Simulation summary

Compound & Space group & System & Method & Result \\
\hline
AgNiMn3O8 & R-3m & element: Li & r2SCAN+U & average voltage V_ave on Li uptake 3.40 V; Li insertion capacity 57 mAh/g \\
Cr4O11 & #1 & element: Li & r2SCAN & average voltage V_ave on Li uptake 4.58 V; Li insertion capacity 69 mAh/g \\
Cu3YO6 & #12 & element: Li & r2SCAN & average voltage V_ave on Li uptake 3.62 V; Li insertion capacity 70 mAh/g \\
wakefieldite-(Nd) (VNdO4) & - & element: Li & r2SCANh & average voltage V_ave on Li uptake 1.52 V; Li insertion capacity 101 mAh/g \\
NiCuF6 & #148 & element: Li & r2SCAN & average voltage V_ave on Li uptake 5.69 V; Li insertion capacity 110 mAh/g \\
Co3NiCaO8 & #166 & element: Li & r2SCAN+U & average voltage V_ave on Li uptake 3.86 V; Li insertion capacity 65 mAh/g \\
CoF3 & #15 & element: Li & r2SCAN+U & average voltage V_ave on Li uptake 4.81 V; Li insertion capacity 112 mAh/g \\
CuAsO4 & #15 & element: Li & r2SCAN & average voltage V_ave on Li uptake 4.43 V; Li insertion capacity 128 mAh/g \\
alpha-MnF4 & - & element: Li & r2SCAN+U & average voltage V_ave on Li uptake 5.24 V; Li insertion capacity 51 mAh/g \\
CoAsO4 & #63 & element: Li & r2SCAN+U & average voltage V_ave on Li uptake 4.26 V; Li insertion capacity 131 mAh/g \\
MoO8P2 & #1 & element: Li & r2SCAN+U & average voltage V_ave on Li uptake 4.15 V; Li insertion capacity 92 mAh/g \\
V2F9 & #1 & element: Li & r2SCAN & average voltage V_ave on Li uptake 4.87 V; Li insertion capacity 96 mAh/g \\
Ti2LiO4 & #44 & element: Li & r2SCAN & average voltage V_ave on Li uptake 1.53 V \\
Cr5O12 & #60 & element: Li & r2SCAN+U & average voltage V_ave on Li uptake 3.26 V; Li insertion capacity 115 mAh/g \\
CrO5As & #9 & element: Li & r2SCAN & average voltage V_ave on Li uptake 3.24 V; Li insertion capacity 125 mAh/g \\
CuGaF6 & R-3 & element: Li & r2SCAN & average voltage V_ave on Li uptake 5.13 V; Li insertion capacity 105 mAh/g \\
MnCoF8 & #2 & element: Li & r2SCAN & average voltage V_ave on Li uptake 5.96 V; Li insertion capacity 98 mAh/g \\
MnCaTeO6 & #149 & element: Li & r2SCAN+U & average voltage V_ave on Li uptake 2.44 V; Li insertion capacity 82 mAh/g \\
MgCrO4 & Cmcm & element: Li & r2SCAN+U & average voltage V_ave on Li uptake 2.97 V; Li insertion capacity 182 mAh/g \\
Al3CrV2O12 & C2/m & element: Li & r2SCAN & average voltage V_ave on Li uptake 3.13 V; Li insertion capacity 62 mAh/g \\
SrNiOsO6 & P312 & element: Li & r2SCAN+U & average voltage V_ave on Li uptake 2.84 V; Li insertion capacity 61 mAh/g \\
CoGeF8 & #44 & element: Li & r2SCAN+U & average voltage V_ave on Li uptake 6.96 V; Li insertion capacity 92 mAh/g \\
GaNiF6 & #2 & element: Li & r2SCAN+U & average voltage V_ave on Li uptake 6.08 V; Li insertion capacity 107 mAh/g \\
V2Ti2LiO6 & #12 & element: Li & r2SCAN & average voltage V_ave on Li uptake 1.08 V \\